Calculated properties

Task: estimate the r2SCAN+rVV10 result for an O atom (bonded to C and Hf; one of 4 alike) of intact adsorbed Hf(OEt)4 on amorphous SiO2 with a surface Si-CH3 density of 4.1 nm⁻² (coverage 0.34 × 10¹⁴ cm⁻²) (remark: one small patch, and a learned potential made the glass).
Answer: internuclear distance of the oxygen-carbon bond 1.40 Å, internuclear distance of the oxygen-hafnium bond 1.93 Å and z coordinate relative to the highest non-hydrogen atom of the slab without adsorbate 2.6 Å